Calculated properties

ωB97M-V//ωB97X-D3(BJ) gives GaCl$_{2}$⁻(g) → GaCl⁻(g) + Cl(g) (remark: not checked against measurements) an energy change on dissociation at 0 K of 4.92 eV.
LAK on r²SCAN geometries gives an O atom (bonded to 1 In and 3 Zn; 2.61 Å from the defect) at interstitial H (charge -1; as a hydroxyl; nearest metals Zn at 2.3 Å, In at 2.5 Å, In at 2.8 Å, Zn at 2.8 Å and Ga at 3.1 Å) in amorphous In-Ga-Zn-O (In:Ga:Zn = 1:1:2) (remark: such values missed their lab check; a learned potential made the glass; it may ionize in a larger cell; metals trap two of the electrons, and in HSE06 such forms are almost never as stable as charge +1; includes a lasting rearrangement of the glass) a ¹⁷O C_Q of 1.25 MHz.
RPBE//rev-vdW-DF2 predicts that the reaction CCHO* → CCO* + H* on Ir(211) (remark: not checked against measurements) has a reaction energy with each species adsorbed separately of -0.36 eV.
ωB97X-D3(BJ) predicts that gaseous IrClBr2⁺ (quartet, cation of: dibromochloroiridium) (remark: a ground state's spin is unsure) has a net Hirshfeld charge on the Ir atom of 0.42 e, a net Hirshfeld charge on the Cl atom of 0.10 e, a min. signed Hirshfeld charge on one Br atom of 0.20 e, a highest Hirshfeld charge on any Br atom of 0.28 e, a Hirshfeld spin density on Ir of 1.70 and a Hirshfeld spin density on Cl of 0.38.
r²SCAN+rVV10 predicts that the reaction N(surface) + 3/2 Cl2(g) → 3 Cl(surface) + 1/2 N2(g) on rearranged, initially bare β-Si$_{3}$N$_{4}$(0001) with 1.3 N/nm² each replaced by 3 Cl (lateral cell area of 1.50 nm²) (remark: not checked against measurements; a rebuilt layer, which a real surface needn't reach; its edge-sharing tetrahedra may be unusually reactive) has an integral reaction energy at this coverage, averaged from zero coverage of -9.29 eV.
r²SCAN+rVV10 predicts that iPrOH adsorbed on Si(100)-(2×1), with one NH2 and one H on each dimer, and every NH2 on the same side of the row (coverage 0.85 per nm², intact) has a total Bader charge summed over the adsorbate atoms, net of nuclear charge of -0.04 e and a VL shift upon adsorption of 0.18 eV.
rev-vdW-DF2 predicts that S_Se in free-standing monolayer 2H-MoSe$_{2}$ has a thermodynamically stable charge state with the Fermi level at mid-gap of 0.00 e.
harmonic transition-state theory on rev-vdW-DF2 predicts that the dissociation of adsorbed MoO$_{2}$Cl$_{2}$ into adsorbed MoO$_{2}$Cl and Cl on O-covered, Si-terminated tetragonal MoSi$_{2}$(112) (12.1 O nm⁻²) (simulation cell of 1.24 nm² in the surface plane) (remark: this method missed its lab check on clean surfaces' barriers; the layer has a lower arrangement that the search missed; the saddle has no imaginary mode on a rigid slab; the surface itself rearranges; the layer rearranges into a higher form than its reference, and a lower one may exist; may include a further rebuilding of the surface; DFT didn't follow the whole path) has a log10 of the reactive sticking coefficient at 300 °C, neglecting site blocking by the layer of -16.9.
r²SCAN+rVV10//rev-vdW-DF2 predicts that the reaction CH2CC* → CHCC* + H* on Rh(211) (remark: the same calculation in rev-vdW-DF2 missed its lab check; the slab's lower magnetic state isn't used) has a barrier height from the adsorbed reactant to the transition state of 0.94 eV.
HSE06 ΔSCF on r²SCAN+rVV10 geometries gives a Hf atom (in C6H19AlHfN3O2; bonded to O and 3 N) of the adsorbed product of the step Al-O-H* + Hf(NMe2)4 → Al-O-Hf(NMe2)3* + HNMe2 (earlier: AlMe3 monomer binds at O-H and loses Me as CH4, then H2O replaces the grafted group's Me with OH, releasing CH4 (twice)) on OH-terminated α-cristobalite SiO$_{2}$(101) bearing 4.9 single Si–OH groups per square nanometer (surface concentration Γ = 0.61 nm⁻²) (remark: not checked against measurements; the product may have lower forms; less sure for a transition metal in a compound) a Hf 4f7/2 core-level shift referenced to Hf bound to 4 N in gaseous TDMAH of 0.63 eV.
HSE06 on r²SCAN geometries predicts that an O atom (neighbours Ga at 1.86 Å (which has 4 O), Ga at 1.88 Å (3 O), In at 2.27 Å (6 O); 3.26 Å from the defect) at an O vacancy (charge +1; the missing O was bonded to 2 Ga and 1 Zn; nearest metals Ga at 1.8 Å, Zn at 2.1 Å, Ga at 2.2 Å, Zn at 2.8 Å and Ga at 3.2 Å) in amorphous In-Ga-Zn-O (In:Ga:Zn = 2:3:1) (remark: not checked against measurements; a learned potential made the glass; it may ionize in a larger cell; this form is never the stable one in HSE06) has a ¹⁷O Fermi contact term of -69.0 MHz, a ¹⁷O hyperfine principal value (smallest in magnitude) of -59.0 MHz, a principal ¹⁷O hyperfine coupling constant of intermediate magnitude of -59.4 MHz and an oxygen-17 principal hyperfine parameter A of largest magnitude of -88.5 MHz.
harmonic transition-state theory on r²SCAN+rVV10//rev-vdW-DF2 gives the reaction CH2* → CH* + H* on Co(0001) (remark: the same calculation in rev-vdW-DF2 missed its lab check on barriers) a log10(k$_{1}$/s⁻¹), forward step, T = 200 °C of 9.7, a log10(k$_{1}$/s⁻¹), forward step, T = 300 °C of 10.3, a log10(k$_{1}$/s⁻¹), forward step, T = 400 °C of 10.7 and a log10 of the backward rate constant in site⁻¹ s⁻¹ at 300 °C and unit coverages of 8.0.
PBEsol on r²SCAN geometries predicts that the inversion boundary (IDB* model) with (11-20) boundary plane in hexagonal gallium monoarsenide (space group #186) (remark: not checked against measurements) has a fault energy per unit area of 234 mJ/m².
r²SCAN+rVV10//rev-vdW-DF2 gives cyclo[C(CH$_{2}$CH$_{3}$)(SiH)CHCHCHCH]_ads → cyclo[C(CH$_{2}$CH$_{3}$)(Si)CHCHCHCH]_ads + H_ads at the Ni/Si-terminated NiSi(111) surface (remark: not checked against measurements; the surface itself rearranges) a reaction energy with each species adsorbed separately of -0.64 eV.
r²SCAN+rVV10 predicts that wurtzite GaN alloyed with In at 8.33% of the cation sites (film orientation (0001), 0% biaxial strain, single quasi-random Ga$_{44}$In$_{4}$N$_{48}$ supercell, mono-domain) (remark: not checked against measurements) has a piezoelectric coefficient e$_{33}$ of 0.85 C m⁻², a piezoelectric coefficient e$_{31}$ of -0.46 C m⁻², a piezoelectric coefficient e$_{15}$ of -0.33 C m⁻² and an effective thin-film piezoelectric coefficient e$_{31}$,f of -0.68 C m⁻².
PBEsol ΔSCF on r²SCAN geometries gives the point defect Ru$_{\mathrm{i}}$ in wurtzite gallium mononitride (space group #186) (charge +2, atom: Ru with 6 N at 2.21 to 2.25 Å and 6 Ga at 2.30 to 2.73 Å, part of the defect) (remark: such values missed their lab check, which had only other elements) a Ru 3d BE shift referenced to the ruthenium-on-gallium defect with charge +1 of -0.59 eV.